r²SCAN+U shifted to the HSE06 gap run on Mn3Ti(PO4)4 (Pm) finished: refractive index at long wavelengths = 1.97, electronic permittivity = 3.88, refractive index at 589 nm = 1.83, birefringence at long wavelengths = 0.220, birefringence at 589 nm = 0.310, onset of direct absorption at 1 per μm = 1.61 eV
r²SCAN+rVV10 run on tetragonal CaLaP (No. 139) finished: mean Bader basin volume (Ca) = 15.1 Å³, mean Bader basin volume (La) = 27.5 Å³, mean Bader basin volume (P) = 33.3 Å³
r²SCAN+rVV10 shifted to the HSE06 gap run on monoclinic C11H14O3S2 (No. 4) finished: refractive index at 589 nm (at 37° from a) = 1.63, refractive index at 589 nm (along b) = 1.82, refractive index at 589 nm (at 20° from c) = 1.90
DFT-r2SCAN run on orthorhombic SrMg5In7 (No. 44) finished: interband ε2 (3 eV) = 8.7, interband ε2 (5 eV) = 1.7
DFT-r2SCAN run on tetragonal Mg5Rh3 (No. 139) finished: interband ε2 (3 eV) = 7.3, interband ε2 (5 eV) = 4.3
DFT-r2SCAN run on cubic Ti6PdZn (No. 200) finished: field gradient Vzz (Ti) = 4.38 ×10²¹ V/m², field gradient's asymmetry (Ti) = 0.46, quadrupole coupling size (Ti) = 26.2 MHz, highest NQR line (Ti) = 5.49 MHz, field gradient Vzz (Pd) = -0.04 ×10²¹ V/m², field gradient Vzz (Zn) = -0.06 ×10²¹ V/m²
r²SCAN+U run on cubic SrCu3Cr4O12 (No. 204) finished: net magnetic moment = 0.0 μB/atom
DFT-HSE06 run on KIn3Cl6 (P21/c) finished: computed least direct gap = 3.64 eV, computed band gap with spin-orbit coupling = 3.53 eV